a Ga dangling bond (backed by two As and one O) with Zn in place of the Ga near the interface of Al2O3 on cation-terminated In0.5Ga0.5As(001), 0.4 Å into the In0.5Ga0.5As from interface 1, the upper cation-terminated (001) face of In0.5Ga0.5As against Al2O3 | HSE (remark: one site in one model; a hybrid's energy for a metal is a doubtful reference; not checked against measurements) | passivation reaction energy (negative if exothermic) exchanging atoms with hcp Zn and α-Ga (Fermi level at mid-gap of In0.5Ga0.5As): -0.24 eV